Simulation summary

ordered Ge₀.₄₃₇₅Si₀.₅₆₂₅ (P1) by r2SCAN → C11 151 GPa, C12 53.7 GPa, C13 53.6 GPa, C22 179 GPa, C23 25.4 GPa, C33 179 GPa
KH₂Cl₃ (C2/c) by r2SCAN → number of electrons in occupied 3p states per K atom 6.0, occupied K 3p band centre relative to the VBM -11.33 eV, number of electrons in occupied 1s states per H atom 0.5, occupied H 1s band centre relative to the VBM -4.69 eV, number of electrons in occupied 3p states per Cl atom 5.5, occupied Cl 3p band centre relative to the VBM -1.21 eV
BaRhB (P4/nmm) by r²SCAN+rVV10 → highest B NQR frequency 0.361 MHz
NiRhP₆ (C2/m) by HSE06 → calculated energy band gap 0.00 eV